* InGaZnO₄ (amorphous, quench rate = 3 K/ps), Zn atom (bonded to 4 O; 2.79 Å from the defect) at interstitial H (charge +1; as a hydroxyl; nearest metals Zn at 2.4 Å, Zn at 2.5 Å, In at 2.7 Å, Ga at 2.7 Å and Zn at 2.8 Å): HSE06 on r2SCAN geometries (remark: such values missed their lab check; a learned potential made the glass; includes a lasting rearrangement of the glass) C_Q (e²qQ/h) of ⁶⁷Zn -15.6 MHz